First-principles data

We ran r2SCAN meta-GGA on La3RhAu2 (C2/m) and found that its width of the photon-energy range with hyperbolic dispersion is 0.00 eV and its average interband ε₂ between 800 and 2500 nm is 36.
When La5ZnSe4 (I4/m) is calculated with r²SCAN+rVV10, the width of the photon-energy range with hyperbolic dispersion is 0.00 eV and the average interband ε₂ between 800 and 2500 nm is 28.
When YAu4Sn2 (R-3m) is calculated with r2SCAN meta-GGA, the width of the photon-energy range with hyperbolic dispersion is 0.00 eV and the average interband ε₂ between 800 and 2500 nm is 53.
We ran r2SCAN meta-GGA on Ca3Ag2AuIn3 (P-62m) and found that its width of the photon-energy range with hyperbolic dispersion is 0.00 eV and its average interband ε₂ between 800 and 2500 nm is 38.
When Sc2Ni3Ru (P63/mmc) is calculated with r2SCAN meta-GGA, the width of the photon-energy range with hyperbolic dispersion is 0.00 eV and the average interband ε₂ between 800 and 2500 nm is 50.
We ran r2SCAN meta-GGA on SrAg5Ga7 (Imm2) and found that its width of the photon-energy range with hyperbolic dispersion is 0.00 eV and its average interband ε₂ between 800 and 2500 nm is 71.
When Ti4Ta2Nb2Mo (P-1) is calculated with r2SCAN meta-GGA, the width of the photon-energy range with hyperbolic dispersion is 0.00 eV and the average interband ε₂ between 800 and 2500 nm is 57.
When CaPd2Ge (Cmcm) is calculated with r2SCAN meta-GGA, the width of the photon-energy range with hyperbolic dispersion is 0.00 eV and the average interband ε₂ between 800 and 2500 nm is 26.
We ran r2SCAN meta-GGA on Ca3Pd4Si4 (Immm) and found that its width of the photon-energy range with hyperbolic dispersion is 0.00 eV and its average interband ε₂ between 800 and 2500 nm is 36.
When Ca2Au4ZnAl3 (P-4m2) is calculated with r2SCAN meta-GGA, the width of the photon-energy range with hyperbolic dispersion is 0.00 eV and the average interband ε₂ between 800 and 2500 nm is 43.
When AuTaTe5 (Cmcm) is calculated with r²SCAN+rVV10, the width of the photon-energy range with hyperbolic dispersion is 0.32 eV and the average interband ε₂ between 800 and 2500 nm is 19.
When YPtCu (Cmcm) is calculated with r2SCAN meta-GGA, the width of the photon-energy range with hyperbolic dispersion is 0.00 eV and the average interband ε₂ between 800 and 2500 nm is 42.
When NbVNi (Amm2) is calculated with r2SCAN meta-GGA, the width of the photon-energy range with hyperbolic dispersion is 0.00 eV and the average interband ε₂ between 800 and 2500 nm is 66.
We ran r2SCAN meta-GGA on MgNiAl4 (Pmma) and found that its width of the photon-energy range with hyperbolic dispersion is 0.00 eV and its average interband ε₂ between 800 and 2500 nm is 44.
When Mg5Ag5Zn2 (R-3m) is calculated with r2SCAN meta-GGA, the width of the photon-energy range with hyperbolic dispersion is 0.00 eV and the average interband ε₂ between 800 and 2500 nm is 42.
When Ni3Zn2Ge (Cmmm) is calculated with r2SCAN meta-GGA, the width of the photon-energy range with hyperbolic dispersion is 0.00 eV and the average interband ε₂ between 800 and 2500 nm is 16.
When LaNi6Al6 (Immm) is calculated with r2SCAN meta-GGA, the width of the photon-energy range with hyperbolic dispersion is 0.00 eV and the average interband ε₂ between 800 and 2500 nm is 43.
We ran r2SCAN meta-GGA on Ca2Cu2In (C2/c) and found that its width of the photon-energy range with hyperbolic dispersion is 0.00 eV and its average interband ε₂ between 800 and 2500 nm is 40.
We ran r2SCAN meta-GGA on CsRbAu2Hg2 (P-3m1) and found that its width of the photon-energy range with hyperbolic dispersion is 0.03 eV and its average interband ε₂ between 800 and 2500 nm is 2.3.
We ran r2SCAN meta-GGA on Y2RhCu2 (C2/m) and found that its width of the photon-energy range with hyperbolic dispersion is 0.00 eV and its average interband ε₂ between 800 and 2500 nm is 37.
We ran r2SCAN meta-GGA on ScIn2Al (P4/mmm) and found that its width of the photon-energy range with hyperbolic dispersion is 0.00 eV and its average interband ε₂ between 800 and 2500 nm is 23.
We ran r2SCAN meta-GGA on Zr4TiZn (Cmmm) and found that its width of the photon-energy range with hyperbolic dispersion is 0.00 eV and its average interband ε₂ between 800 and 2500 nm is 43.
When Ca2La2PdPt2 (C2/m) is calculated with r2SCAN meta-GGA, the width of the photon-energy range with hyperbolic dispersion is 0.00 eV and the average interband ε₂ between 800 and 2500 nm is 31.
When Sr2NiIn2 (C2/m) is calculated with r2SCAN meta-GGA, the width of the photon-energy range with hyperbolic dispersion is 0.00 eV and the average interband ε₂ between 800 and 2500 nm is 30.
When LaAu2Al (R-3m) is calculated with r2SCAN meta-GGA, the width of the photon-energy range with hyperbolic dispersion is 0.00 eV and the average interband ε₂ between 800 and 2500 nm is 33.
We ran r2SCAN meta-GGA on In5Al (P4/mmm) and found that its width of the photon-energy range with hyperbolic dispersion is 0.00 eV and its average interband ε₂ between 800 and 2500 nm is 73.
We ran r2SCAN meta-GGA on Mg5AlSn4 (P4/mmm) and found that its width of the photon-energy range with hyperbolic dispersion is 0.21 eV and its average interband ε₂ between 800 and 2500 nm is 27.
We ran r²SCAN+rVV10 on Ga4BiSb2Te (I-42m) and found that its width of the photon-energy range with hyperbolic dispersion is 0.00 eV and its average interband ε₂ between 800 and 2500 nm is 4.6.
We ran r2SCAN meta-GGA on Ti2Ta4Nb5 (P-1) and found that its width of the photon-energy range with hyperbolic dispersion is 0.00 eV and its average interband ε₂ between 800 and 2500 nm is 46.
We ran r2SCAN meta-GGA on MgPdSn (Pnma) and found that its width of the photon-energy range with hyperbolic dispersion is 0.00 eV and its average interband ε₂ between 800 and 2500 nm is 42.
We ran r2SCAN meta-GGA on Y3Ga12Al (P4/mmm) and found that its width of the photon-energy range with hyperbolic dispersion is 0.00 eV and its average interband ε₂ between 800 and 2500 nm is 79.
When Zr2Ag2Al (Cmmm) is calculated with r2SCAN meta-GGA, the width of the photon-energy range with hyperbolic dispersion is 0.00 eV and the average interband ε₂ between 800 and 2500 nm is 35.